Calculated properties

ordered Mg₀.₂₅Cd₀.₇₅S [No. 156], -1.5% uniaxial strain parallel to [0001] by SCAN+rVV10 → volume 24.2 Å³/atom
LuAuO₂ [No. 194] by GGA-PBEsol → lowest optical phonon at the zone centre (negative if imaginary) 22.10 cm⁻¹
Ag₂ZnSiS₄ [No. 82] by r²SCAN → density 4.371 g/cm³, mean distance to the nearest neighbour 2.268 Å, lattice constant a 5.706 Å, lattice constant c 10.21 Å, mean distance from the Ag site to its 4 nearest neighbours 2.562 Å; vs experimental value: Ag2ZnSiS4 (monoclinic, Pc): density = 4.366 g/cm³ (calculated from X-ray cell)
MgSc₃Co₂ [No. 123] by HISS → net magnetic moment 0.18 μB/atom
Na₂BaSrBi₂ [No. 115] by HSE → formation energy -0.82 eV/atom
HfTeS₄ [No. 12] by r2SCAN+D3(BJ) → lowest optical phonon at the zone centre (negative if imaginary) 28.44 cm⁻¹
HfVI₆ [No. 162] by PET-OMat-S+D3(BJ) (machine-learned potential) (remark: not the ground state) → lowest optical phonon at the zone centre (negative if imaginary) 50.98 cm⁻¹
ordered Sc₀.₅Al₀.₅N [No. 59], +1.5% uniaxial strain parallel to [100] by GGA-PBEsol → energy relative to the unstrained cell 3.052 meV/atom, uniaxial stress, positive in tension 6.762 GPa
Mg₆TeS₅ [No. 6] by PBEsol+D3 (remark: doubtful: it includes the strain energy of another functional's geometry) → formation energy -1.34 eV/atom
RuAu₃ [No. 65] by optB86b-vdW → formation energy 0.32 eV/atom
herzenbergite (SnS), 4.5 GPa by PBE0-1/3 → theoretical smallest direct gap 2.125 eV; vs experimental value: SnS (orthorhombic, Pnma) at ambient pressure: smallest direct gap = 1.3 eV (bulk)
Y₃GaSe₂ [No. 71], (001) plane strained biaxially by +1% by r²SCAN → density of states within about 0.2 eV of the Fermi level 0.215 states/eV per atom, energy relative to the unstrained cell 2.113 meV/atom, mean in-plane stress, positive in tension 1.334 GPa